Calculated properties

r²SCAN predicts that an extra Rh atom in amorphous Al3O3N (charge +3, mean over cells' lowest sites) (remark: a learned potential made the glass) has a Rh Bader charge of 0.94 e and a net spin magnetization of 0.0 μ_B.
r²SCAN gives a rhodium interstitial (Rh_i) in MoSi2 [I4/mmm] a net Bader charge of rhodium of -2.70 e, a Rh magnetic moment of 0 μ_B, a V_rel of 25.6 Å³, a minimum Rh-Si distance of 2.14 Å and a minimum Rh-Mo distance of 2.66 Å.
r²SCAN gives rhodium diffusion via vacancies in TaN [P-6m2] (on the N sublattice, in a pair with one N vacancy) a net atomic charge of Rh from Bader analysis, lowest-energy state of -1.56 e, a Rh magnetic moment in the lowest-energy configuration of 0 μ_B, a relaxation volume in the lowest-energy state of 15.5 Å³, a shortest Rh-N distance in the lowest-energy state of 2.27 Å and a shortest Rh-Ta distance in the lowest-energy state of 2.27 Å.
r²SCAN gives a rhodium interstitial (Rh_i) in V2N [P-31m] a net Bader charge of rhodium of -1.54 e, a Rh magnetic moment of 0 μ_B, a V_rel of 18.7 Å³ and a minimum Rh-V distance of 2.16 Å.
r2SCAN on r2SCAN+rVV10 geometries predicts that a surface Rh atom (bonded to 9 Rh, and to Cl and Mo of the adsorbate; 0.1 Å above the adsorbate-free surface's top heavy atom; one of 2 alike) beside the adsorbed product of the step MoOCl4 → MoOCl3* + Cl* on bare Rh(111) surface (coverage = 1.01/nm2) (remark: the product may have lower forms) has a Bader effective charge of rhodium in the ground state of 0.04 e, a Bader atomic charge q(Rh) in the core-hole final state, hole charge counted of -0.08 e and a range (max − min) of Rh 3d5/2 shifts over like atoms in the initial-state approximation of 0.14 eV.